[DFT-r2SCAN] O at an interstitial site in amorphous In-Ga-Zn oxide (In:Ga:Zn = 2:1:1 at. ratio), site whose relaxed geometry at charge 0 is a peroxide anion, neighbors In at 2.12 and 2.22 Å for one O, Zn at 2.01 Å and In at 2.16 Å for its partner, EF at the bottom of the conduction band, ½O2 as reference (remark: a learned potential made the glass; not checked against measurements, and a related check on crystals missed; a single hole may be bound too weakly; one site in one model): formation energy (charge -1) = 0.46 eV
[DFT-HSE06] interstitial B near the a-SiO2/a-InGaZnO4 interface, 0.6 Å into the amorphous SiO2 from interface 2, bonded to 3 O at charge +3, bonded to 3 O at charge +1, Fermi level at the VBM of amorphous InGaZnO4, against α-rhombohedral B (remark: one site in one model; not converged with the cell's size; not checked against measurements): formation energy (charge +2) = -4.61 eV, formation energy (charge +1) = -2.99 eV
[optB88-vdW//rev-vdW-DF2] Al(CH3)2 adsorbed on Al-terminated θ-CuAl2(001) precovered with 2.2 Me-amd per nm², 1.83 nm² cell, Me-amd: N,N'-dimethylacetamidinate (remark: the same calculation in rev-vdW-DF2 missed its lab check on clean surfaces; the layer has a lower arrangement that the search missed): formation energy (against Al(s), CH4(g) and H2(g)) = 0.20 eV
[DFT-r2SCAN] near-interface O interstitial in the m-HfO2(001)/a-SiO2 stack, 0.1 Å into the monoclinic HfO2 from interface 1, bonded to 1 O at charge +2, bonded to 2 Si at charge -2, Fermi level at the VBM of monoclinic HfO2, against O2 molecules (remark: one site in one model; includes a wider rearrangement of the stack; not converged with the cell's size; its depth differs with its charge; not checked against measurements): formation energy (charge -2) = 3.43 eV
[r²SCAN+rVV10//rev-vdW-DF2] Pt(C2H4)F5 adsorbed on Pt(111) (remark: the same calculation in rev-vdW-DF2 missed its lab check; some starts fell apart, so it may be short-lived): formation energy (against Pt(s), CH4(g), HF(g) and H2(g)) = 5.23 eV
[HISS] interstitial H near the interface of HfO2 on Ge(001), 3.8 Å into the amorphous HfO2 from interface 1, the upper (001) face of Ge against HfO2, bonded to 1 O at charge +1, bonded to 3 Hf at charge -1, Fermi level at the VBM of Ge, against H2 molecules (remark: one site in one model; includes a wider rearrangement of the stack; its depth differs with its charge; not checked against measurements): formation energy (charge +1) = -1.37 eV
[HISS] Ga-on-Al substitution close to the Al2O3/GaN(0001) heterointerface, 1.1 Å into the amorphous Al2O3 from interface 2, the N face, (000-1), of GaN against Al2O3, at a site bonded to 1 N + 4 O, Fermi level at the VBM of GaN, against α-Ga and fcc Al (remark: one site in one model; a hybrid's energy for a metal is a doubtful reference; not checked against measurements): formation energy (charge +1) = 2.30 eV, formation energy (charge 0) = 2.78 eV
[DFT-r2SCAN] nitrogen vacancy (V_N) in the vicinity of the Al2O3/Al0.25Ga0.75N(0001) interface, 0.9 Å into the Al0.25Ga0.75N from interface 2, the N face, (000-1), of Al0.25Ga0.75N against Al2O3, at a site bonded to 1 Al + 3 Ga, Fermi level at the VBM of Al0.25Ga0.75N, against N2 molecules (remark: one site in one model; not checked against measurements): formation energy (charge +2) = 0.29 eV, formation energy (charge +1) = 0.72 eV, formation energy (charge 0) = 3.70 eV, formation energy (charge -1) = 7.14 eV
[HISS] In vacancy near the HfO2/InAs(001) interface with In termination, 6.7 Å into the InAs from interface 2, the lower cation-terminated (001) face of InAs against HfO2, at a site bonded to 4 As, Fermi level at the VBM of InAs, against tetragonal In (remark: one site in one model; a hybrid's energy for a metal is a doubtful reference; not checked against measurements): formation energy (charge -2) = 5.07 eV, formation energy (charge -3) = 5.87 eV
[DFT-r2SCAN] substitutional nitrogen (N_O) near the interface in an amorphous Al2O3-on-InGaZn4O7 stack, both layers amorphous, 2.2 Å into the amorphous InGaZn4O7 from interface 1, at a site bonded to 4 Zn, Fermi level at the VBM of amorphous InGaZn4O7, against N2 molecules and O2 molecules (remark: one site in one model; includes a wider rearrangement of the stack; not checked against measurements): formation energy (charge +5) = 2.69 eV, formation energy (charge +4) = 2.95 eV
[RPBE//rev-vdW-DF2] CH3O adsorbed on Rh(111) already carrying 11.9 F adatoms per square nanometre, in-plane cell area 1.01 nm² (remark: the same calculation in rev-vdW-DF2 missed its lab check on clean surfaces): formation energy (against CH4(g), H2O(g) and H2(g)) = 2.04 eV, change in adsorption energy from the clean surface (positive if weaker) = 0.37 eV
[DFT-HSE06] Si vacancy (V_Si) near the Al2O3/4H-SiC(0001) interface, 3.3 Å into the 4H-SiC from interface 1, the Si face, (0001), of 4H-SiC against Al2O3, at a site bonded to 4 C, Fermi level at the VBM of 4H-SiC, against Si (remark: one site in one model; not checked against measurements): formation energy (charge -1) = 9.50 eV, formation energy (charge -2) = 11.74 eV, formation energy (charge -3) = 14.47 eV, formation energy (charge -4) = 17.75 eV
[optB88-vdW//rev-vdW-DF2] CHCCHC adsorbed on the Ir(100) surface (remark: the same calculation in rev-vdW-DF2 missed its lab check): formation energy (against CH4(g) and H2(g)) = 3.71 eV
[rev-vdW-DF2] AlH(CH3)/F-covered γ-TiAl(110) (Al-terminated, 17.5 F/nm²), in-plane cell area 1.37 nm² (remark: this method missed its lab check on clean surfaces; the surface itself rearranges; the layer rearranges into a lower form than its reference; the search may have missed a lower arrangement of the layer; may include a further rebuilding of the surface): formation energy (against Al(s) and CH4(g)) = 0.08 eV
[HISS] N-for-O substitution in the near-interface region of SiO2 on polar-oriented 4H-SiC, 0.9 Å into the amorphous SiO2 from interface 1, the Si face, (0001), of 4H-SiC against SiO2, at a site bonded to 2 Si, Fermi level at the VBM of 4H-SiC, against N2 molecules and O2 molecules (remark: one site in one model; its rebonding leaves an atom further out short of a bond; not converged with the cell's size; not checked against measurements): formation energy (charge +2) = 5.45 eV
[DFT-r2SCAN] interstitial H near the interface of SiO2 on the polar faces of Al0.25Ga0.75N, 2.4 Å into the amorphous SiO2 from interface 1, the metal face, (0001), of Al0.25Ga0.75N against SiO2, bonded to 1 O at charge +1, bonded to 1 Al + 1 Si at charge -1, Fermi level at the VBM of Al0.25Ga0.75N, against H2 molecules (remark: one site in one model; the H stays a proton, with its electrons on the stack's own atoms; not checked against measurements): formation energy (charge 0) = 1.26 eV
[DFT-HSE06] Si vacancy near the Si3N4/Si(001) interface, 1.2 Å into the Si from interface 1, at a site bonded to 2 N + 2 Si, Fermi level at the VBM of Si, against Si (remark: one site in one model; the defect moves or rebonds away from this site; includes a wider rearrangement of the stack; its rebonding leaves an atom further out short of a bond; not checked against measurements): formation energy (charge 0) = 1.74 eV, formation energy (charge -1) = 2.73 eV, formation energy (charge -2) = 4.30 eV
[RPBE//rev-vdW-DF2] Ti(C6H6) adsorbed on the Si/Ti-terminated Ti5Si3(0001) surface (remark: the same calculation in rev-vdW-DF2 missed its lab check; the program warned about an electronic state): formation energy (against Ti(s), CH4(g) and H2(g)) = 6.15 eV
[optB88-vdW//rev-vdW-DF2] CH2OH adsorbed on the ZrAl3(110) surface, D0₂₃ structure, Al-terminated (remark: the same calculation in rev-vdW-DF2 missed its lab check): formation energy (against CH4(g), H2O(g) and H2(g)) = 0.49 eV
[RPBE//rev-vdW-DF2] CH3CH2O adsorbed on Ru(0001) precovered with 9.8 CO per nm², 1.02 nm² cell (remark: the same calculation in rev-vdW-DF2 missed its lab check on clean surfaces): formation energy (against CH4(g), H2O(g) and H2(g)) = 2.53 eV, change in adsorption energy from the clean surface (positive if weaker) = 0.69 eV
[DFT-r2SCAN] substitutional nitrogen (N_O) near the interface in an amorphous HfO2-on-InGaZn4O7 stack, both layers amorphous, 0.8 Å into the amorphous InGaZn4O7 from interface 2, at a site bonded to 1 Hf + 1 In + 2 Zn, Fermi level at the VBM of amorphous InGaZn4O7, against N2 molecules and O2 molecules (remark: one site in one model; includes a wider rearrangement of the stack; not converged with the cell's size; not checked against measurements): formation energy (charge +4) = -0.37 eV, formation energy (charge +3) = 1.00 eV, formation energy (charge +2) = 2.06 eV
[DFT-HSE06] interstitial N2 molecule in amorphous In-Ga-Zn oxide (In:Ga:Zn = 5:1:6), for EF at the CB minimum and a reservoir of N2 gas, at the edge of a void where it settles at charge 0 as undissociated N2, one N having zero metal coordination and its partner attached to Zn at 2.44 Å (remark: a learned potential made the glass; not checked against measurements; without dispersion; one site in one model; includes a lasting rearrangement of the glass): formation energy (charge 0) = 1.46 eV
[DFT-HSE06] H at an interstitial site in amorphous In-Sn-Zn oxide (In:Sn:Zn = 1:1:1 at. ratio), mean over sites, Fermi level at the conduction band minimum, against ½H2 (remark: a learned potential made the glass; not checked against measurements; some of its traps are shallow in r2SCAN, and may ionise in a larger cell): formation energy (charge -1) = 0.79 eV
[DFT-HSE06] Ga vacancy near the interface between Al2O3 and As-terminated In0.5Ga0.5As(001), 2.4 Å into the In0.5Ga0.5As from interface 2, the lower As-terminated (001) face of In0.5Ga0.5As against Al2O3, at a site bonded to 4 As, Fermi level at the VBM of In0.5Ga0.5As, against α-Ga (remark: one site in one model; the defect moves or rebonds away from this site; not converged with the cell's size; a hybrid's energy for a metal is a doubtful reference; not checked against measurements): formation energy (charge +3) = 1.28 eV, formation energy (charge +2) = 1.88 eV, formation energy (charge -1) = 2.79 eV